DFT results

rhombohedral Rb3K2AgSb2 in R-3m
functional: DFT (PBEsol)
mean electron effective mass: 0.17 m_e

monoclinic Cu2ZnSnO4 in C2/m
functional: r2SCAN meta-GGA
mean electron effective mass: 0.48 m_e

monoclinic Pb4S2SeTe in Cm
functional: HSE06 hybrid DFT
remark: doubtful
mean electron effective mass: 0.16 m_e

CaZrGe2O7 in C2
functional: DFT-LDA
mean electron effective mass: 0.49 m_e

monoclinic LaIn2BiTeS3 in Pm
functional: LMBJ
mean electron effective mass: 0.22 m_e

rhombohedral YCuSeTe in R-3m
functional: DFT (PBEsol)
mean electron effective mass: 0.82 m_e

trigonal Ge3Ga3Sb3SeS2 in P31m
functional: rVV10
remark: doubtful: the gap is so narrow that the bands may be inverted
mean electron effective mass: 0.19 m_e

tetragonal CsRbCa2AsSb in P4mm
functional: r²SCAN+D4
mean electron effective mass: 0.26 m_e